Simulation summary

Crystal  Space group  Theory  Remark  Result
WOBr2  C2/m  optB86b-vdW  -  magnetic moment 0.00 μB/atom
AlLiSb$_2$Sr  I$\bar{4}$m2  r2SCAN, of the electrons alone, at long wavelengths  -  birefringence 0.299; refractive index 3.425
MoPZr  P$\bar{6}$2m  phonons alone in r2SCAN, at 300 K  -  mean free path of electrons at 300 K in r2SCAN 6.0 nm
Na2PtIn  F-43m  PBE  -  density 7.25 g/cm³; energy above competing phases 13 meV/atom; cohesive energy 2.74 eV/atom; states at Fermi level 0.44 per eV per atom
ClCs$_2$GeI$_3$  Cmc2$_1$  HSE06  -  calculated least direct gap 2.33 eV
Na3YCl6  R-3  r2SCAN+rVV10  -  density 2.38 g/cm³; energy above competing phases 9 meV/atom; cohesive energy 3.92 eV/atom
LaGaO3  Imma  r²SCAN  without LO-TO splitting  highest zone-center phonon 718 cm-1
I$_2$N$_2$ThZr  Pmmn  HSE06  -  calculated band gap 1.70 eV